Computed values

- wurtzite-phase AlN (0001) layer between two grounded Ti-terminated TiN (111) contacts, 16 cation planes thick, rock-salt TiN strained to fit the film, abrupt single-domain model, at the interface that the polarization points toward: r2SCAN+rVV10 (remark: not checked against measurements; the film reconstructed here) areal density of contacts from the film's Al to the electrode's Ti 36.0 per nm², shortest length of contacts from the film's Al to the electrode's Ti 2.89 Å, mean length of contacts from the film's Al to the electrode's Ti 2.89 Å